Calculated properties

According to PBEsol on rescaled r2SCAN geometries, a freestanding nanowire (growth direction [110], diameter 0.62 nm) of CuAl2 intermetallic (space group I4/mcm) (18 atoms/cell, cell formula Al12Cu6) (remark: this method missed its lab check on elements' work functions; run without spin, though it may be magnetic) has a WF of 4.25 eV.

At the vdW-DF2 level, 1,2,4-triazole adsorbed on bare β-Mo2N(001) (coverage 0.69 × 10¹⁴ cm⁻², molecular state) (remark: the same calculation in r2SCAN+rVV10 missed its lab check; the surface is metastable, as it has a lower form) shows an Ead (negative values indicate attraction to the surface) of -1.34 eV.